Computed values

At the PBEsol + Landauer transport level, fluorine at the symmetric [001] tilt boundary Σ13 (510) of bcc tungsten (interstitial solute, 3.91×10¹⁴ atoms/cm²) (remark: the same calculation in r2SCAN missed its lab check on pure metals' clean boundaries; may not be converged) shows a solute-induced increase in specific grain boundary resistance of 0.974 fΩ m², a specific resistance (resistance × area) of 1.73 fΩ m², an electron reflection coefficient R (mean) of 62.4 % and an area-normalized Landauer conductance of 0.3607 ×10¹⁵ S/m².